DFT results

At the PBEsol on HSE06 geometries level, an Au-for-Si substitution in 3C-silicon carbide (3C host, spin-1 defect in charge state -1, symmetry close to C_3v) (remark: the ground state is unsure) shows a sum of Au atomic spin populations of 0.37 electrons, a sum of C atomic spin populations of 1.34 electrons and a sum of Si atomic spin populations of 0.29 electrons.